Calculated properties

r2SCAN meta-GGA run on Pd15InBi4 (P4/mmm), (115) surface finished: work function = 4.50 eV